AlInO3 (R3c), pressure: 5 GPa by GGA-PBE => harmonic average of the effective mass of holes over crystal directions 2.734 m0
ordered Hf0.5Zr0.5O2 (Pc) by GGA-PBE => harmonic average of the effective mass of holes over crystal directions 1.820 m0
BaPbTi2O6 (Pmm2) by r²SCAN (remark: doubtful) => harmonic average of the effective mass of holes over crystal directions 0.904 m0
ordered Mg0.5Zn0.5O (P-3m1), +2.4% uniaxial strain parallel to [11-20] by r²SCAN => harmonic average of the effective mass of holes over crystal directions 1.288 m0, energy relative to the unstrained structure 4.261 meV per atom, uniaxial stress (tension positive) 5.854 GPa
In2GaAlO6 (Cm), +2.25% uniaxial strain along [010], other dimensions held by LDA (remark: doubtful) => harmonic average of the effective mass of holes over crystal directions 2.333 m0
CaHfMoO6 (F-43m) by GGA-PBE (remark: doubtful) => harmonic average of the effective mass of holes over crystal directions 1.549 m0
Hf2ZrGe2O10 (R3m) by r²SCAN => harmonic average of the effective mass of holes over crystal directions 1.070 m0
Pb3S2Se (P-3m1) by GGA-PBE (remark: doubtful) => harmonic average of the effective mass of holes over crystal directions 0.149 m0